Computed values

formula & system & functional & remark & binding energy (positive if bound) relative to interstitial F 4.7 Å into the amorphous HfO2 (Fermi level at the CBM of amorphous HfO2) [eV] \\
\hline
missing O atom with F added, near the boundary of amorphous HfO$_2$ on amorphous SiO$_2$ & 1.2 Å into the amorphous HfO2 from interface 1 & r2SCAN & one site in one model; includes a wider rearrangement of the stack; not checked against measurements & -0.82 \\